{"compound": "WSi2", "space_group": "I4/mmm", "system": "Pd on W's site, rich limits set by the pure elements or spontaneous vacancies, ignoring other compounds", "method": "RPBE on r2SCAN geometries", "remark": "not checked against measurements; may not be converged with the cell's size", "Pd impurity formation energy in the W-rich limit, referenced to bulk Pd [eV]": 1.74, "Pd impurity formation energy in the Si-rich limit, referenced to bulk Pd [eV]": 0.83}
{"compound": "amorphous In-Ga oxide (In:Ga = 1:5)", "system": "O atom (neighbours Ga at 1.82 Å (which has 4 O), Ga at 1.88 Å (4 O), Ga at 2.04 Å (4 O); 2.3 Å from the defect) at an O vacancy (charge 0; the missing O was bonded to 3 Ga; nearest metals Ga at 1.5 Å, Ga at 1.6 Å, Ga at 2.2 Å, Ga at 3.5 Å and Ga at 3.9 Å), 1 eV broadening, energy scale calibrated to ZnO's measured peak", "method": "LAK with a full core hole on r2SCAN geometries", "remark": "such values missed their lab check; a learned potential made the glass", "E_onset (O K-edge, σ = 0.25 Mb) [eV]": 532.44, "O K-edge XAS intensity-weighted average energy (IWAE, 528–548 eV) [eV]": 538.62, "X-ray absorption peak energy E_p (O K edge, 1st of 4 peaks) [eV]": 534.4, "photon energy of O K-edge absorption peak 2 of 4 [eV]": 536.1, "energy of the 3rd of 4 absorption maxima at the oxygen K edge [eV]": 539.5, "oxygen K-edge absorption peak energy (4th of 4 peaks) [eV]": 545.2}
{"compound": "IrO2", "space_group": "P42/mnm", "system": "interstitial I, most stable site, I next to 3 O and 1 Ir, host Ir displaced off the lattice sites, I taken from I2 gas", "method": "DFT (r2SCAN)", "remark": "not checked against measurements; the small cell strains the interstitial, raising its energy", "heat of solution without zero-point correction [eV]": 8.62, "E_sol (with ZPE) [eV]": 8.65}
{"compound": "pristine (110) facet of Mo", "system": "ordered monolayer of the alcohol C4H10O (R-OH → RO* + ½ H2, R = butyl), packing density 4.77 molecules/nm², 1 per supercell", "method": "BEEF-vdW on rev-vdW-DF2 geometries", "remark": "not checked against measurements", "reaction energy per molecule relative to the uncoated surface and gas-phase molecules (negative = favorable) [eV]": -1.52, "bare-substrate work function [eV]": 4.79}
{"compound": "bare rutile SnO2(110)", "system": "etch step *OH + *OH → *O + H2O(g) (H2O forming from OH and a neighbouring OH; once the site has reacted with 2 HCl), 1.29 nm² cell", "method": "transition-state theory on r2SCAN+rVV10", "remark": "not checked against measurements; sensitive to the slab's thickness; the initial surface may have a lower form; the products lie above the transition state", "log₁₀ k at 25 °C (barrier crossing, k in s⁻¹)": -24.6, "log₁₀ k at 250 °C (barrier crossing, k in s⁻¹)": -8.2, "log₁₀ k at 600 °C (barrier crossing, k in s⁻¹)": 0.5}
{"compound": "H-terminated Ge(100)-(2×1) (one H per dimer atom)", "system": "etch step (*Ge)2(*GeH)GeF + F2(g) → (*Ge)(*GeH)GeF2 + *GeF (F2 breaking the Ge-Ge back bond), supercell cross-section 1.28 nm²", "method": "HSE06-D3(BJ)//r2SCAN+rVV10", "remark": "not checked against measurements", "relative energy of the product (separated reactants = 0) [eV]": -5.69}
{"compound": "surface step Al(N(CH3)2)3* + CuCl* → Al(N(CH3)2)3Cl* + Cu* at θ-CuAl2 (101), Al/Cu termination", "method": "rev-vdW-DF2", "remark": "this method missed its lab check; the surface itself rearranges", "activation barrier with respect to the separately adsorbed reactants [eV]": 1.18}
{"compound": "ScAl", "space_group": "Pm-3m", "system": "W substitutional on Al, element-rich limits at μ_i = μ_i(pure element) or where a vacancy formation energy reaches zero, other compounds neglected", "method": "PBEsol on r2SCAN geometries", "remark": "not checked against measurements", "W impurity formation energy in the Sc-rich limit, referenced to bulk W [eV]": -0.30, "W impurity formation energy in the Al-rich limit, referenced to bulk W [eV]": 0.64}
{"compound": "(0001) face of beta-Si3N4 carrying 6.0 NH2 sites and 6.0 NH sites per nm²", "system": "band of the symmetric N-H stretch of hydrogen-bonded NH2 bonded to Hf and Si (one mode per cell) at the reacting site after the step N-HfCl3* + N2H4 → N-HfCl2(NHNH2)* + HCl (earlier: HfCl4 binds at N-H and loses Cl as HCl), supercell cross-section 1.5 nm²", "method": "r2SCAN+rVV10", "remark": "such values missed their lab check in r2SCAN+rVV10; the product may have lower forms; rough for a hydrogen-bonded group", "fundamental frequency in the Morse oscillator model [1/cm]": 3173}
{"compound": "dangling orbital on arsenic back-bonded to two Ga atoms close to where Al2O3 meets the As-terminated (001) face of GaAs", "system": "0.7 Å into the GaAs from interface 1, the upper As-terminated (001) face of GaAs against Al2O3, total charge +1, reaction: As-H → bare As + H in a nearby bond", "method": "DFT (r2SCAN)", "remark": "one path at one site in one model; the bonds that change differ from those named; not checked against measurements", "reaction energy (negative = exothermic) [eV]": 0.86}
{"compound": "pristine cobalt (0001) substrate", "system": "Si atom (bonded to 2 H, and to 3 Co of the surface; one of 2 alike) of intact adsorbed Si2H6, surface concentration Γ = 1.19 nm⁻²", "method": "RPBE ΔSCF on r2SCAN+rVV10 geometries", "remark": "not checked against measurements; partly dissociated, with a bond stretched by over 18%; at best metastable, as a reacted form is lower", "vacuum-referenced Si 2p3/2 binding-energy shift (work function of the adsorbate-free surface added) vs. gas-phase Si2H6 (Si bonded to 3 H and Si) [eV]": -1.92}
{"compound": "monoclinic zirconium oxide", "space_group": "P21/c", "system": "Ta substitutional on Zr paired with a La substitutional on Zr, charge +1, spin 1/2, about C1 symmetry, nucleus: Zr with 7 O at 2.03 to 2.27 Å, 2.27 Å from the atom with the most spin", "method": "DD-PBE0 on HSE06 geometries", "remark": "hardly checked against measurements for such a metal; a lower, rearranged state exists; the isotropic part is numerically unsure by about 3 MHz; the isotropic part lacks core polarization", "isotropic hyperfine parameter a for zirconium-91 [MHz]": 4.80}
{"compound": "O2 adsorbed on bare W-terminated WC(0001)", "system": "1.14 intact molecules per nm²", "method": "RPBE", "remark": "the same calculation in r2SCAN+rVV10 missed its lab check; at best metastable, as a reacted form is lower in r2SCAN+rVV10", "E_slab+ads − E_slab − E_ads,free [eV]": -0.73}
{"compound": "bare (-111) surface of monoclinic HfO2", "system": "surface Hf atom (bonded to 6 O, and to N of the adsorbate; 0.8 Å below the adsorbate-free surface's top heavy atom; one of 2 alike) beside intact adsorbed SiH2(NHtBu)2, surface concentration Γ = 0.76 nm⁻²", "method": "PBEsol ΔSCF on r2SCAN+rVV10 geometries", "remark": "its lab check passed, but had no case like this; at best metastable, as a reacted form is lower; less sure for a transition metal in a compound", "hafnium 4f7/2 core-electron binding energy shift (ΔCEBE) from the same level in the substrate [eV]": -0.04}
{"compound": "insertion SiCl(CH3)3(g) + SiF2(g) → CH3Si(CH3)2SiClF2(g)", "method": "transition-state theory with Eckart tunneling on ωB97M-V//ωB97X-D3(BJ)", "remark": "this method missed its lab check on rates; may be far slower at low pressure", "log10 of the high-pressure-limit rate constant (cm³ molecule⁻¹ s⁻¹) at 100 °C": -25.4, "log10 of the high-pressure-limit rate constant (cm³ molecule⁻¹ s⁻¹) at 200 °C": -23.2, "log10 of the high-pressure-limit rate constant (cm³ molecule⁻¹ s⁻¹) at 300 °C": -21.7, "log10 of the high-pressure-limit rate constant (cm³ molecule⁻¹ s⁻¹) at 400 °C": -20.7}
{"compound": "pristine (100) face of ZrN", "system": "ordered monolayer of the phosphonic acid C6H7O3P (R-PO(OH)2 → RPO3H* + ½ H2, R = phenyl), packing density 3.82 molecules/nm², 2 per supercell", "method": "BEEF-vdW on rev-vdW-DF2 geometries", "remark": "not checked against measurements", "reaction energy per molecule relative to the uncoated surface and gas-phase molecules (negative = favorable) [eV]": -3.78, "bare-substrate work function [eV]": 2.70}
{"compound": "Ti_Hf in a stack of (010)-oriented m-HfO2 between (110)-oriented Mo electrodes", "system": "d = 2.6 Å from the electrode's outermost plane, interface 1, 1 Mo + 5 O coordination, 9.4×10¹³ cm^-2", "method": "DFT (r2SCAN)", "remark": "one site in one model; not checked against measurements", "E^f at the electrode E_F against elemental hcp Ti and hcp Hf [eV]": 0.85}
{"compound": "the reaction HfHCp(NH)* → HfH(Cp)* + NH* on Hf/N-terminated HfN(100)", "method": "optB88-vdW//rev-vdW-DF2", "remark": "the same calculation in rev-vdW-DF2 missed its lab check", "barrier height from the adsorbed reactant to the transition state [eV]": 2.27}
{"compound": "post-reaction complex for the gas-phase ligand metathesis ZrH3F + SiH4 → ZrH4 + SiH3F", "system": "total electron spin 0", "method": "PW6B95-D3(BJ)//ωB97X-D3(BJ)", "remark": "not checked against measurements", "enthalpy relative to the separated reactants at 298 K [kJ/mol]": 47.4}
{"compound": "amorphous indium gallium zinc oxide with an atomic ratio of In:Ga:Zn = 4:1:1", "system": "O atom (bonded to 2 In, 1 Ga and 1 Zn; 3.11 Å from the defect) at an O vacancy (charge +2; the missing O was bonded to 2 In and 1 Ga; nearest metals In at 2.0 Å, Ga at 2.1 Å, In at 2.7 Å, Zn at 3.1 Å and Ga at 3.1 Å)", "method": "DFT (r2SCAN)", "remark": "not checked against measurements; a learned potential made the glass; without the cell's charged background, about 0.2 eV higher per unit of positive charge; with the core hole its sign may differ", "initial-state O 1s core-level binding energy shift relative to the O average in the defect-free film [eV]": 0.59, "initial-state chemical shift of the O 1s XPS binding energy from the same atom's defect-free value [eV]": 0.09}
{"compound": "wurtzite gallium mononitride", "system": "S substitutional on N paired with a Li substitutional on Ga, ground-state configuration in each charge state", "method": "hybrid DFT (HSE06)", "remark": "its two charges lie on unlike sites or axes; not checked against measurements", "CTL (0/-1) referenced to the valence band edge, cell volume changed hydrostatically by -1.5% [eV]": 0.804, "CTL (0/-1) referenced to the valence band edge, cell volume changed hydrostatically by +1.5% [eV]": 0.841, "Fermi level above E_V at which the stable charge state changes between 0 and -1, with -2% biaxial strain in the (001) plane [eV]": 0.664, "Fermi level above E_V at which the stable charge state changes between 0 and -1, with +2% biaxial strain in the (001) plane [eV]": 0.876, "CTL (0/-1) from the valence band edge at -1% strain, [100] uniaxial loading, most favourable orientation [eV]": 0.762, "CTL (0/-1) from the valence band edge at +1% strain, [100] uniaxial loading, most favourable orientation [eV]": 0.821}
{"compound": "a-Ga-Zn-O (cation ratio Ga:Zn = 1:5)", "system": "O atom (neighbours Zn at 1.91 Å (which has 4 O), Zn at 1.95 Å (4 O), Zn at 1.99 Å (4 O), Zn at 2.05 Å (4 O)), sample 7, generated by quenching, no defect introduced, smeared by 1 eV, energy axis anchored to the peak position measured for ZnO", "method": "r2SCAN with half a core hole", "remark": "not checked against measurements; a learned potential made the glass", "absolute height of the 1st of 2 peaks in the oxygen K-edge absorption spectrum [Mb]": 1.14, "oxygen K-edge photoabsorption cross section at peak 2 of 2 [Mb]": 0.54}
{"compound": "3C-carborundum", "system": "Mg substitutional on C, q = 0, Mg displaced into an interstitial–vacancy-like geometry, n_def = 1 × 10²⁰ cm⁻³", "method": "r2SCAN + T-matrix and Boltzmann transport", "remark": "this method missed its lab check", "average phonon-defect scattering rate at 2 THz due to force-constant changes only [ns⁻¹]": 0.72, "average phonon-defect scattering rate at 3 THz due to force-constant changes only [ns⁻¹]": 5.1, "average phonon-defect scattering rate at 4 THz due to force-constant changes only [ns⁻¹]": 30, "average phonon-defect scattering rate at 6 THz due to force-constant changes only [ns⁻¹]": 270, "average phonon-defect scattering rate at 8 THz due to force-constant changes only [ns⁻¹]": 200, "average phonon-defect scattering rate at 12 THz due to force-constant changes only [ns⁻¹]": 210}
{"compound": "nitrided SiO2 on the polar faces of 4H-SiC", "system": "O atom (bonded to 1 C at 1.43 Å and 1 Si at 1.62 Å with an angle of 137°; 2.6 Å from the defect's centre; 0.6 Å into the amorphous SiO2 from the interface at the C face (000-1) of 4H-SiC) at interstitial H (charge +1; 0.1 Å into the amorphous SiO2 from the interface at the C face (000-1) of 4H-SiC) in a stack", "method": "HSE06 ΔSCF", "remark": "atoms' shifts narrowly missed their lab check; one small model of the interface", "O 1s core-level shift relative to the same atom in the defect-free structure [eV]": 0.60}